Calculated properties

Crystal, Symmetry, System, Method, Remark, Result
a-In-Zn-O (cation ratio In:Zn = 5:1), -, "O atom (bonded to 4 In; 3.07 Å from the defect) at an O vacancy (charge +2; the missing O was bonded to 4 In; nearest metals In at 2.2 Å, In at 2.2 Å, In at 2.4 Å, In at 2.4 Å and In at 3.0 Å)", LAK on r²SCAN geometries, such values missed their lab check; a learned potential made the glass, ¹⁷O quadrupole coupling C_Q (eQV_zz/h) 3.55 MHz
beta-gallium(III) oxide, #12, "complex formed by an In atom occupying a Ga lattice site and a Ca atom occupying a Ga lattice site, charge 0, spin 1/2, on the Ga site with 6 O at a mean 2.00 Å and the Ga site with 6 O at a mean 2.00 Å, about C1 symmetry", r²SCAN on HSE06 geometries, -, net spin magnetization summed over all Ca sites 0.00 electrons; net spin magnetization summed over all Ga sites -0.02 electrons; net spin magnetization summed over all In sites 0.00 electrons; net spin magnetization summed over all O sites 1.02 electrons
a-In-Ga-O (cation ratio In:Ga = 1:2), -, "O atom (bonded to 3 In and 1 Ga; 3.10 Å from the defect) at an O vacancy (charge 0; the missing O was bonded to 2 In and 2 Ga; nearest metals In at 1.8 Å, Ga at 2.1 Å, Ga at 2.1 Å, In at 2.6 Å and Ga at 3.3 Å)", DFT-r2SCAN, not checked against measurements; a learned potential made the glass; with the core hole its sign may differ, "initial-state ΔBE(O 1s) vs. the O mean in the defect-free film -0.26 eV; ΔEB(O 1s, initial state) with respect to the same site in the defect-free cell -0.18 eV"
C, Fd-3m, "Ge on C's site next to O on C's site, charge +1, spin 1/2, about Cs symmetry, nucleus: C with 4 C at 1.53 to 1.55 Å, 2.33 Å from the atom with the most spin", r²SCAN on HSE06 geometries, -, site spin magnetisation (Voronoi-cell integration) 0.030 electrons
heavily doped ZnTe (F-43m) with 3.12% substitution of Zn by Al ([Al] = 5.6×10²⁰ cm⁻³), -, "periodic array of neutral dopants, at the undoped r2SCAN+rVV10 lattice, no spin-orbit coupling", DFT-r2SCAN, the same calculation in HSE06 missed its lab check, "calculated shift in band-gap energy when the undoped host is given as many electrons, balanced by a uniform positive background charge -0.008 eV"
wurtzite ZnO, P63mc, "Rh on Zn's site, charge 0, spin 3/2, about C3v symmetry, nucleus: Rh with 4 O at 2.11 to 2.14 Å, part of the defect and with the most spin", PBEsol on HSE06 geometries, -, site spin magnetisation (Voronoi-cell integration) 2.128 electrons
the aqueous cleavage of the Si-Si bond of SiH3-SiH3 (a cluster model of silicon) by HF2⁻, -, "6 further explicit waters, etchant at 1 mol/L, direct path with no adduct", ωB97M-V/C-PCM//B3LYP-D4, this method missed its lab check; the change with temperature is unreliable, common logarithm of the transition-state theory (TST) rate per bond per second in 1 molar etchant at 80 °C -4.1
aqueous cleavage of the Si-H bond of SiH(NH2)2-H (a cluster model of hydrogen-rich nitride or polysilazane) by water, -, "3 further explicit waters, in pure water, associative path", DLPNO-CCSD(T)/CBS//B3LYP-D4 plus ωB97M-V/SMD solvation, "this method missed its lab check; another path, with a much lower barrier, may be taken instead", "ΔG‡(25 °C, largest rise from reactants or any earlier minimum) 79.2 kJ mol⁻¹; decadic logarithm of the Eyring–Polanyi rate per bond in s⁻¹ at 25 °C in neat water -1.1"
HfZrO4, Pc, "Ta on Hf's site next to interstitial H, net spin 0 μB at charge -2 and 1 μB at charge -3", DFT-r2SCAN, the host also self-traps holes; such energies were too low in their lab check, "vertical luminescence energy for valence-band hole capture, initial defect charge -3 3.64 eV"
the aqueous cleavage of the Si-O bond of Si(OH)2-O in the ring Si(OH)2O(SiH2O) (a cluster model of strained SiO2) by F⁻ with NH4⁺, -, "3 further explicit waters, etchant at 1 mol/L, its parts already together, associative path", B3LYP-D4/C-PCM, this method missed its lab check, free-energy increase ΔG at 25 °C between the two states identified by ωB97M-V as setting the barrier 18.8 kJ mol⁻¹
reaction Co(iPr-dad)2(g) + 2 SiCl4(g) + 2 H2(g) → CoSi2(s) + 6 C2H4(g) + 4 HCN(g) + 8 HCl(g), -, "iPr-dad: 1,4-diisopropyl-1,4-diazabutadiene", RPBE//rev-vdW-DF2, "this method missed its lab check, putting depositions too far uphill", "electronic reaction energy ΔEr 11.98 eV; ΔG_rxn (200 °C, each gas at 1 bar) 0.81 eV; ΔG_rxn (300 °C, each gas at 1 bar) -1.25 eV; ΔG_rxn (400 °C, each gas at 1 bar) -3.31 eV"
hydrogen-terminated silicon (111) with one Si-H bond per top-layer atom, -, "etch step (*Si)2SiI2 → the surface without it + SiI2(g) (SiI2 leaving; once the site has reacted with 1 HI), 1.15 nm² cell", r²SCAN+rVV10, not checked against measurements; the product is barely a minimum, ΔEr with products still adsorbed 2.39 eV
Cl-covered Ge(001)-2×1, -, "neutral S atom on Ge's site, 1.28 nm² cell", rev-vdW-DF2//r²SCAN+rVV10, r2SCAN+rVV10 missed its lab check; includes a rearrangement of the surface, "segregation energy from layer 9 to layer 3 (between dimer rows), negative if favorable -0.23 eV; E(layer 3, under a dimer row) − E(layer 9) -0.76 eV"
gaseous BBr3(thf), -, name: tribromo(tetrahydrofuran)boron, binary-encounter-Bethe (BEB) theory on Hartree-Fock orbitals with an ωB97M-V threshold, this method missed its lab check, peak total electron-impact ionisation cross-section 24.3 Å²
elementary step CH2N* → HCN* + H* at the Al/Ru-terminated (110) surface of RuAl, -, -, rev-vdW-DF2, this method missed its lab check, "ETS − EIS, with the adsorbed reactant as initial state 0.79 eV"
amorphous-phase CaMgSi2O6, -, "reaction Si-O + HF → Si-F + H-O of one molecule with one Si-O bond, at one 1.67 Å bond picked as typical, with the attacked Si bonded to 4 O, and the leaving O to 2 Si and 1 Ca at angles of 88° and 111° to the bond", r²SCAN+rVV10, "barely checked against measurements; a learned potential made the glass; other bonds change too; probably about 0.2 eV too low, to judge by coupled cluster on molecules; the search is unsure in glasses with a metal; includes the molecule's move from another atom, where it may react more easily", Ea (from the molecule's lowest state next to the bond) 1.22 eV
CH3OH adsorbed on Rh(211) with a precoverage of 9.4 CO nm⁻², -, 1.07 nm² cell, rev-vdW-DF2, -, minimum bond length from adsorbed-species oxygen to surface rhodium 2.21 angstrom; longest C-H bond length in the adsorbate 1.10 angstrom; C–O bond distance in the adsorbate 1.46 angstrom; O–H bond distance in the adsorbate 0.98 angstrom
Aurivillius-phase SrBi2Ta2O9, Cmc21, "interstitial Li, with the pure elements as reservoirs", rev-vdW-DF2 with HSE06 band edges, a lower state may be missing; not checked against measurements, formation energy (EF = Eg/2) -1.88 eV; defect charge state q (EF at midgap) 1 e
titanium digermanide, #70, "shear displacement of 1/2[01-1] across the (011) slip plane, between atomic planes 2.18 Å apart, axes b < a < c", DFT-r2SCAN, -, "length of the slip vector, b 5.046 angstrom"
single-silanol-terminated (101) surface of α-cristobalite SiO2 with a hydroxyl density of 4.9 nm⁻², -, "etch step (*O)ZrF3 + H2O(g) → *OH + ZrF3(OH)(g) (H2O breaking the last Zr-O back bond; once the site has reacted with 2 HF; Zr in place of the reacting Si atom; the site also has a dative bond to *OH), 1.63 nm² cell", r²SCAN+rVV10, the saddle may be that of another motion, zero-point correction to the activation barrier (from an intermediate) -0.03 eV; zero-point correction to the barrier measured from the separated reactants 0.07 eV
Mg_Ga substituent at a Ga dangling-bond site with three N back-bonds near the SiO2/polar-Al0.25Ga0.75N interfaces, -, "0.6 Å into the Al0.25Ga0.75N from interface 1, the metal face, (0001), of Al0.25Ga0.75N against SiO2", DFT-HSE06, one site in one model, "net spin polarization N↑ − N↓ in charge state +1 1 μ_B; d(Mg–O), shortest bond of the Mg atom, q = +1 2.058 angstrom; Q(Mg) from IAO analysis, charge state +1 1.66 e; peak single-atom spin from Hirshfeld population analysis, on N, in the +1 charge state 0.73 μ_B"
parallel bilayer of GaSe-type InS in AbbA BccB stacking, -, "sites lettered from the bottom, anions in capitals", HSE06 on r²SCAN+rVV10 geometries, not checked against measurements, calculated band gap 2.29 eV
"C DB with three Si nearest neighbours near the interface of SiO2/4H-SiC, polar faces", -, "0.8 Å into the 4H-SiC from interface 2, the C face, (000-1), of 4H-SiC against SiO2, total charge -1, reaction: C-H + H in a bond of the channel → bare C + H2", DFT-HSE06, "one path at one site in one model; the bonds that change differ from those named; only one step of a longer route, starting from an intermediate; this method missed its lab check", reaction energy ΔEr (EFS − EIS) 1.47 eV
transition structure for formation of BBr2CH2CH3 and Al(C2H5)2Br via gas-phase ligand exchange of BBr3 with Al(C2H5)3, -, singlet path, ωB97X-D3(BJ), -, incipient Al–Br bond distance 2.64 angstrom; Mayer bond order between the bond-forming Al and Br atoms 0.33